DFT results

We ran GGA-PBEsol on the (100) surface plane of ordered Sr₀.₅Ca₀.₅TiO₃ (space group I4̄2m, #121) (film thickness 8.1 Å) and found that its average nearest-neighbor distance is 1.980 angstrom, its slab thickness between the outermost nuclei is 7.315 angstrom and its shortest interatomic contact is 1.759 angstrom.